crystal	case	method	remark	result
amorphous InGaZnO4 of low density (4.75 g/cm³)	Zn atom (bonded to 4 O; 3.69 Å from the defect) at an O vacancy holding two H (charge +2; as one H on metal and a hydroxyl; the missing O was bonded to 1 In and 3 Zn; nearest metals Zn at 1.9 Å, In at 1.9 Å, Zn at 2.0 Å, Zn at 3.1 Å and Zn at 3.2 Å)	HSE06 on r2SCAN geometries	such values missed their lab check; a learned potential made the glass	⁶⁷Zn quadrupolar coupling constant C_Q 38.9 MHz
amorphous In-Ga-Zn-O (In:Ga:Zn = 5:1:6)	Zn atom (with a share of the trapped electrons; neighbours O at 1.99, 2.00 and 2.01 Å; nearest metal Ga at 2.54 Å; 1.72 Å from the defect) at an O vacancy (charge 0; the missing O was bonded to 1 In, 1 Ga and 1 Zn; nearest metals Ga at 1.5 Å, Zn at 1.7 Å, In at 2.4 Å, Zn at 3.2 Å and In at 3.7 Å)	LAK on r2SCAN geometries	such values missed their lab check; a learned potential made the glass	⁶⁷Zn quadrupolar coupling constant C_Q 8.7 MHz; EFG tensor asymmetry 0.66
amorphous In-Ga-Zn-O (In:Ga:Zn = 1:3:6)	Zn atom (bonded to 3 O; to 4 O without the defect; 1.66 Å from the defect) at an O vacancy (charge 0; the missing O was bonded to 4 Zn; nearest metals Zn at 1.6 Å, Zn at 1.7 Å, Zn at 1.8 Å, Zn at 1.9 Å and Zn at 2.7 Å)	r²SCAN	such values missed their lab check; a learned potential made the glass	⁶⁷Zn quadrupolar coupling constant C_Q -19.9 MHz; EFG tensor asymmetry 0.84
amorphous In-Ga-Zn-O (In:Ga:Zn = 1:1:4)	Zn atom (bonded to 4 O; 3.20 Å from the defect) at interstitial H (charge -1; as a hydroxyl; nearest metals In at 2.5 Å, Zn at 2.7 Å, Zn at 2.7 Å, Zn at 2.7 Å and Zn at 2.7 Å)	LAK on r2SCAN geometries	such values missed their lab check; a learned potential made the glass; metals trap two of the electrons, and in HSE06 such forms are almost never as stable as charge +1; includes a lasting rearrangement of the glass	⁶⁷Zn quadrupolar coupling constant C_Q 15.1 MHz
amorphous InZnO_x (In/Zn = 1/1)	Zn atom (bonded to 4 O at 1.93 to 2.10 Å), sample 1, generated by quenching, no defect introduced	r2SCAN with semicore states	such values missed their lab check; a learned potential made the glass	⁶⁷Zn quadrupolar coupling constant C_Q 25.8 MHz
amorphous In-Ga-Zn-O (In:Ga:Zn = 2:1:1)	Zn atom (bonded to 4 O; 3.89 Å from the defect) at an O vacancy (charge 0; the missing O was bonded to 2 In and 1 Ga; nearest metals Ga at 1.6 Å, In at 1.9 Å, In at 2.6 Å, Zn at 2.7 Å and Zn at 2.9 Å)	HSE06 on r2SCAN geometries	such values missed their lab check; a learned potential made the glass	⁶⁷Zn quadrupolar coupling constant C_Q -26.5 MHz
amorphous In-Ga-Zn oxide (In:Ga:Zn = 2:1:2)	Zn atom (bonded to 5 O; 3.14 Å from the defect) at interstitial H (charge -1; as a hydroxyl; nearest metals Zn at 2.5 Å, In at 2.7 Å, Ga at 2.7 Å, Ga at 2.9 Å and Ga at 3.0 Å)	LAK on r2SCAN geometries	such values missed their lab check; a learned potential made the glass; it may ionize in a larger cell; metals trap two of the electrons, and in HSE06 such forms are almost never as stable as charge +1; includes a lasting rearrangement of the glass	⁶⁷Zn quadrupolar coupling constant C_Q -15.9 MHz
amorphous In-Ga-Zn-O (In:Ga:Zn = 3:1:2)	Zn atom (bonded to 4 O at 1.86 to 2.19 Å), sample 7, generated by quenching, no defect introduced	HSE06 on r2SCAN geometries	such values missed their lab check; a learned potential made the glass	⁶⁷Zn quadrupolar coupling constant C_Q -34.1 MHz
amorphous In-Ga-Zn-O (In:Ga:Zn = 2:3:1)	Zn atom (bonded to 3 O and 1 H; to 4 O without the defect; 2.25 Å from the defect) at an O vacancy holding two H (charge 0; as two H on metals; the missing O was bonded to 2 In, 1 Ga and 1 Zn; nearest metals In at 1.8 Å, Ga at 2.1 Å, Zn at 2.4 Å, In at 2.4 Å and In at 3.4 Å)	r²SCAN	such values missed their lab check; a learned potential made the glass	⁶⁷Zn quadrupolar coupling constant C_Q 43.7 MHz; EFG tensor asymmetry 0.64
amorphous In-Ga-Zn oxide (In:Ga:Zn = 3:2:1)	Zn atom (bonded to 4 O; 3.84 Å from the defect) at an O vacancy holding one H (charge -1; as H on metal; the missing O was bonded to 2 In and 2 Ga; nearest metals Ga at 2.0 Å, In at 2.1 Å, In at 2.2 Å, Ga at 2.2 Å and In at 3.5 Å)	r²SCAN	such values missed their lab check; a learned potential made the glass; metals trap two of the electrons, and in HSE06 such forms are almost never as stable as charge +1	⁶⁷Zn quadrupolar coupling constant C_Q 22.7 MHz; EFG tensor asymmetry 0.70
amorphous InZnO_x (In/Zn = 1/3)	Zn atom (bonded to 4 O; 3.47 Å from the defect) at interstitial H (charge -1; as H on metal; nearest metals Zn at 1.6 Å, Zn at 1.9 Å, In at 2.7 Å, Zn at 2.9 Å and Zn at 2.9 Å)	HSE06 on r2SCAN geometries	such values missed their lab check; a learned potential made the glass; usually not the lowest form at this charge; includes a lasting rearrangement of the glass	⁶⁷Zn quadrupolar coupling constant C_Q 23.0 MHz
amorphous In-Ga-Zn-O (In:Ga:Zn = 1:3:2)	Zn atom (bonded to 4 O; 3.99 Å from the defect) at interstitial H (charge -1; as a hydroxyl; nearest metals Ga at 2.4 Å, Ga at 2.5 Å, Zn at 2.6 Å, Zn at 2.7 Å and In at 2.8 Å)	HSE06 on r2SCAN geometries	such values missed their lab check; a learned potential made the glass; metals trap two of the electrons, and in HSE06 such forms are almost never as stable as charge +1	⁶⁷Zn quadrupolar coupling constant C_Q 24.2 MHz